{"compound": "Nb11MoSb4", "space_group": "P-4m2, #115", "method": "r²SCAN", "−ΔE_rxn for H2 uptake [eV per molecule]": 0.44, "H2 uptake by weight in the first reaction step [%]": 0.44}